Calculated properties

When an F atom (bonded to C) of intact adsorbed CH2F2 on amorphous Al2O3 with 7.2 OH per nm² (coverage 0.90 per nm²) is calculated with HSE06 ΔSCF on r2SCAN+rVV10 geometries (remark: not checked against measurements; one small patch, and a learned potential made the glass; the surface is metastable, as it has a lower form), the ΔEB(F 1s) relative to C-bonded F in CH2F2 gas is -0.08 eV.
When F_O–V_O in alpha-quartz silica in #154 (charge -1, atom: F with 1 Si at 1.72 Å, part of the defect) is calculated with r2SCAN ΔSCF (remark: such values missed their lab check, which had only other elements), the F 1s binding energy minus that of fluorine substituting for oxygen in charge state +1 is -7.15 eV, the initial-state contribution to the F 1s core-level shift relative to substitutional F on the O site in charge state +1 is -6.77 eV and the final-state contribution to the F 1s core-level shift relative to F on the O site in charge state +1 is -0.38 eV.
When an F atom (bonded to Ru of the surface; F-surface Ru 2.10 Å) of reacted ClF3 (split into ClF2 (on Ru) and F (on Ru)) on Ru(0001) with one fcc-bound H atom per top-layer Ru atom (areal coverage of 0.99 per square nanometer) is calculated with RPBE ΔSCF on r2SCAN+rVV10 geometries (remark: not checked against measurements; other products may be lower), the shift in fluorine 1s binding energy, referred to the vacuum level by adding the adsorbate-free surface's work function, from the average for nonequivalent Cl-bonded F atoms in ClF3 vapor is -5.62 eV.